With r2SCAN+rVV10, we obtain for the reaction O-H* + Sn(NMe2)4 → O-Sn(NMe2)3* + HNMe2 (first ligand exchange) on hydroxylated monoclinic ZrO2(-111), with 4.5 bridging OH per nm² (1.33 nm² cell) a length of the new Sn-O bond in the product of 2.01 Å.

With r2SCAN+rVV10, we obtain for the reaction O-H* + SnBr4 → O-SnBr3* + HBr (first ligand exchange) on hydroxylated m-HfO2(-111) with 2.3 terminal and 2.3 bridging OH per nm² (A_cell = 1.31 nm²) a length of the new Sn-O bond in the product of 2.08 Å.

With r2SCAN+rVV10, we obtain for the reaction O-Sn(tBu)(NMe2)2* + H2O → O-Sn(tBu)(NMe2)(OH)* + HNMe2 (co-reactant's ligand exchange; following O-H* + Sn(tBu)(NMe2)3 → O-Sn(tBu)(NMe2)2* + HNMe2; the grafted Sn is bonded to one O of the surface) on (101) surface of α-cristobalite SiO2 with 4.9 Q³ silanols per nm² (A_cell = 1.63 nm²) a length of the new Sn-O bond in the product of 2.03 Å and a length of the new H-O bond in the product of 0.98 Å.